{"compound": "SiHCl3 on Cp-covered NiSi(111) (mixed Ni/Si termination, initially 1.9 Cp ligands per nm²)", "system": "cell cross-section 1.54 nm^2", "method": "rev-vdW-DF2", "largest Cl-Si bond length inside the adsorbate [Å]": 2.06, "Si–H bond length in the adsorbate [Å]": 1.48}
{"compound": "SiHCl3(ads) on NbSi2(10-12) with Si termination and a precoverage of 13.7 Si/nm²", "system": "cell cross-section 1.53 nm^2", "method": "rev-vdW-DF2", "remark": "the layer has a lower arrangement that the search missed", "largest Cl-Si bond length inside the adsorbate [Å]": 2.05, "Si–H bond length in the adsorbate [Å]": 1.48}
{"compound": "Si2Cl6 on Mo3Si(110) with Si termination and an O precoverage of 14.8 per nm²", "system": "cell cross-section 1.35 nm^2", "method": "rev-vdW-DF2", "remark": "the surface itself rearranges; the layer rearranges into a lower form than its reference; the layer has a lower arrangement that the search missed", "largest Cl-Si bond length inside the adsorbate [Å]": 2.05, "Si-Si bond length of the adsorbed species [Å]": 2.34}